Computed values

BaPt2As (space group #70) | DFT-HSE06 | theoretical E_g 0.00 eV
Ga2AlB2P5 (space group #8) | DFT (LDA) | theoretical E_g 0.63 eV
Sn3GeSi9C (space group #8) | DFT-HSE06 | theoretical E_g 0.00 eV
BaRh2Zn(11-20) slab (space group #160), 6.6 Å thick film | HISS+SOC | theoretical E_g 0.00 eV
MgHg2SSe2(0 1 0) slab (space group #36), 7.3 Å thick film | HSE12s | theoretical E_g 2.11 eV
GaS2 (space group #2), 2D sheet, 3 ML | HISS | theoretical E_g 2.66 eV
ZrTi2Nb6 (space group C2/m), (010) surface, 6.9 Å film | AM05 | theoretical E_g 0.00 eV
ScPd2In7(1 0 0) slab (space group #139), 6.8 Å thick film | DFT-HSE06 | theoretical E_g 0.00 eV
BaAl2Te4 (space group P4/nbm), (101) surface, 10.5 Å film | DFT-HSE06 (remark: doubtful: the cells may differ in a second way, such as a distortion that only some of them made, so their differences needn't come from the stated change) | theoretical E_g 2.40 eV
gadolinium diboride, (11-20)-oriented film, ca. 8 Å thick, outermost gadolinium exchanged for yttrium | HISS | theoretical E_g 0.00 eV
RhTeBr (space group #156), 2D sheet, 2 ML | MGGAC | theoretical E_g 1.17 eV
TlHfS2Cl(0 0 1) slab (space group #11), 8.4 Å thick film | DFT-HSE06 | theoretical E_g 2.51 eV
KScSe2(11-20) slab (space group #166), 3.9 Å thick film | DFT-HSE06 | theoretical E_g 3.37 eV
InGa3P3As (space group R3m), (11-20) surface, 5.9 Å film | DFT-HSE06 | theoretical E_g 1.07 eV
Sc5ZrRh4 (space group P4/mmm), (110) surface, 6.8 Å film | DFT-HSE06 | theoretical E_g 0.00 eV
Pd2TeSe6(11-20) slab (space group #162), 13.4 Å thick film | r2SCAN+D3(BJ)-ATM | theoretical E_g 0.16 eV